DFT results

Task: estimate the HSE06-D3(BJ)//r2SCAN+rVV10 result for the etch step (*Si)SiBr3 + Br2(g) → *SiBr + SiBr4(g) (Br2 breaking the last Si-Si back bond; once the site has reacted with 2 HBr) on H-terminated Si(100)-(2×1) (one H per dimer atom) (in-plane cell area of 1.18 nm²) (remark: not checked against measurements).
Answer: adsorption energy before reaction (negative if bound) -0.40 eV